{"formula": "SrCaRe2O6", "sg": "#26", "xc": "DFT-HSE06", "largest site-resolved magnetic moment [μB]": 1.31, "magnetization [T]": 0.00, "energy advantage of parallel spin alignment over the best alternative arrangement [meV per magnetic atom]": -356}
{"formula": "RuSi2O6", "sg": "P21", "xc": "DFT-r2SCAN", "largest site-resolved magnetic moment [μB]": 1.10, "magnetization [T]": 0.00, "unsigned degree of spin polarisation at E_F [%]": 0.00}